Calculated properties

| compound | space group | functional | average interband ε₂ between 800 and 2500 nm |
|---|---|---|---|
| HfPtAg | P4/nmm | r2SCAN | 11 |